Computed values

Compound & System & Functional & Remark & Result \\
\hline
Si(OSiH$_3$)(SiH$_3$)$_2$-H + NH$_2$O⁻ (Si-H cleavage in water, Si native oxide cluster model) & 3 additional explicit waters, etchant concentration 1 mol/L, associative mechanism, alternative to the lowest-energy path located & r2SCAN-D4/SMD//B3LYP-D4 & this method missed its lab check & effective activation Gibbs energy at 25 °C (maximum rise above the lowest preceding minimum, reactants included) 52.9 kJ/mol \\
the aqueous cleavage of the Al-N bond of Al(OH)F(H2O)-NHAl(OH)2(H2O) (a cluster model of AlN) by HCl & 3 further explicit waters, etchant at 1 mol/L, its parts already together, a path on which the metal first binds the new group & r2SCAN-D4/SMD//B3LYP-D4 & this method missed its lab check; the metal has fewer neighbors than in many solids, so may react far more easily than its film; the metal may hold too few waters; ωB97M-V's barriers on metals are below measured ones; forms with a further bridge, which can be much lower, were left out & effective activation Gibbs energy at 25 °C (maximum rise above the lowest preceding minimum, reactants included) 84.2 kJ/mol; log10 of the Eyring rate constant per bond (s⁻¹) at 25 °C and 1 M preassociated etchant -2.0 \\
F⁻ attack with NH$_4$⁺ on the Ge-Ge bond of Ge(GeH$_3$)$_2$(OH)-GeH$_3$ in aqueous solution (germanium cluster model) & associative mechanism, not the lowest pathway located, 3 additional explicit waters, preformed etchant complex at 1 mol/L & LC-ωPBE-D3(BJ)/SMD//B3LYP-D4 & this method missed its lab check; rough, as a constrained structure stands in for a saddle; ωB97M-V's barriers for Ge and SiGe are far above those from measured etch rates & effective activation Gibbs energy at 25 °C (maximum rise above the lowest preceding minimum, reactants included) 142.2 kJ/mol \\
aqueous Si(CH$_3$)(NH$_2$)$_2$-NHSiH$_3$ + H$_2$F$_3$⁻ reaction (Si–N cleavage, SiCN cluster model) & 3 added explicit waters, c(etchant) = 1 mol/L, along the associative path & LC-ωPBE-D3(BJ)/SMD//B3LYP-D4 & this method missed its lab check; probably overstates the barrier, as another protonated group would leave first; ωB97M-V's Si-N barriers are far below those from measured etch rates & effective activation Gibbs energy at 25 °C (maximum rise above the lowest preceding minimum, reactants included) 39.4 kJ/mol; decadic logarithm of the Eyring–Polanyi rate per bond in s⁻¹ at 25 °C with etchant at 1 mol dm⁻³ 5.9 \\
aqueous cleavage of the Si-H bond of SiH-H on an edge of a ten-atom cage cut from silicon and capped with H, as on a (100) face (a cluster model of silicon) by F⁻ with NH4⁺ & reactants plus 3 explicit H2O, preformed etchant complex conc. 1 M, direct non-adduct route & LC-ωPBE-D3(BJ)/SMD//B3LYP-D4 & this method missed its lab check; a lower path may exist & effective activation Gibbs energy at 25 °C (maximum rise above the lowest preceding minimum, reactants included) 100.2 kJ/mol; log10 of the Eyring rate constant per bond (s⁻¹) at 25 °C and 1 M preassociated etchant -4.8 \\
the aqueous cleavage of the Si-P bond of SiH2(OH)-PH2 (a cluster model of phosphorus-doped silicon) by HF2⁻ with NH4⁺ & 3 further explicit waters, etchant at 1 mol/L, its parts already together, associative path & PBE0-D3(BJ)/SMD//B3LYP-D4 & this method missed its lab check & effective activation Gibbs energy at 25 °C (maximum rise above the lowest preceding minimum, reactants included) 53.6 kJ/mol; log10 of the Eyring rate constant per bond (s⁻¹) at 25 °C and 1 M preassociated etchant 3.4 \\
aqueous oxidation of the Si-As bond of SiF3-AsH2 (a cluster model of arsenic-doped silicon) by HO2⁻ & 3 additional explicit water molecules, 1 M etchant, stepwise oxidation, alternative to the lowest pathway found & ωB97M-V/C-PCM//B3LYP-D4 & this method missed its lab check; rough, as a constrained structure stands in for a saddle & effective activation Gibbs energy at 25 °C (maximum rise above the lowest preceding minimum, reactants included) 67.0 kJ/mol \\
reaction in which H$_2$O$_2$ in water oxidizes the indium–arsenic bond of the InAs model cluster In(OH)$_2$(H$_2$O)-AsH$_2$ & 1 additional explicit water molecule(s), etchant 1 mol/L, stepwise oxidation & r2SCAN-D4/SMD//B3LYP-D4 & this method missed its lab check; the metal has fewer neighbors than in many solids, so may react far more easily than its film; the metal may hold too few waters; ωB97M-V's barriers on metals are below measured ones & effective activation Gibbs energy at 25 °C (maximum rise above the lowest preceding minimum, reactants included) 73.3 kJ/mol; decadic logarithm of the Eyring–Polanyi rate per bond in s⁻¹ at 25 °C with etchant at 1 mol dm⁻³ -0.1 \\
B–N bond cleavage in B(NH$_2$)$_2$–NHB(NH$_2$)$_2$ (cluster model of BN) by aqueous H$_3$PO$_4$ & 3 added explicit waters, c(etchant) = 1 mol/L, along the associative path & PBE0-D3(BJ)/SMD//B3LYP-D4 & this method missed its lab check; probably overstates the barrier, as another protonated group would leave first & effective activation Gibbs energy at 25 °C (maximum rise above the lowest preceding minimum, reactants included) 51.1 kJ/mol; decadic logarithm of the Eyring–Polanyi rate per bond in s⁻¹ at 25 °C with etchant at 1 mol dm⁻³ 3.8 \\
reaction of H$_2$F$_3$⁻ with the SiGe oxide model cluster Si(OH)$_3$-OGe(OH)$_3$ in water that breaks the Si–O bond & 3 added explicit waters, c(etchant) = 1 mol/L, along the associative path & ωB97M-V/SMD//B3LYP-D4 & this method missed its lab check & effective activation Gibbs energy at 25 °C (maximum rise above the lowest preceding minimum, reactants included) 38.8 kJ/mol; decadic logarithm of the Eyring–Polanyi rate per bond in s⁻¹ at 25 °C with etchant at 1 mol dm⁻³ 6.0; per-bond log_10(k$_{TST}$/L mol⁻¹ s⁻¹) at 25 °C in the dilute limit 6.2 \\
the aqueous cleavage of the Ge-Ge bond of Ge(OGeH3)3-GeH3 (a cluster model of germanium under its native oxide) by F⁻ & 3 further explicit waters, etchant at 1 mol/L, associative path & r2SCAN-D4/SMD//B3LYP-D4 & this method missed its lab check; rough, as its top isn't a saddle; ωB97M-V's barriers for Ge and SiGe are far above those from measured etch rates & effective activation Gibbs energy at 25 °C (maximum rise above the lowest preceding minimum, reactants included) 133.0 kJ/mol; decadic logarithm of the Eyring–Polanyi rate per bond in s⁻¹ at 25 °C with etchant at 1 mol dm⁻³ -10.5 \\
aqueous Si(NH$_2$)(OH)$_2$-OSiH$_3$ + H$_3$PO$_4$ + H$_3$O⁺ reaction (Si–O cleavage, silicon oxynitride cluster model) & 3 additional explicit water molecules, 1 M preassociated etchant, associative pathway & r2SCAN-D4/SMD//B3LYP-D4 & this method missed its lab check; B3LYP-D4 and ωB97M-V disagree, so the saddle may be misplaced & effective activation Gibbs energy at 25 °C (maximum rise above the lowest preceding minimum, reactants included) 53.5 kJ/mol; log10 of the Eyring rate constant per bond (s⁻¹) at 25 °C and 1 M preassociated etchant 3.4 \\